Task: estimate the rev-vdW-DF2//r2SCAN+rVV10 result for the reaction Al(CO)* + 3 F* → Al vacancy + AlF3(CO)(g) at a top Al atom (originally bonded to 6 F) on alpha-AlF3 (01-12), 6-fold coordinated site (cell area 1.92 nm²) (remark: not checked against measurements; a state may be metastable).
Answer: desorption energy of the etch product 4.49 eV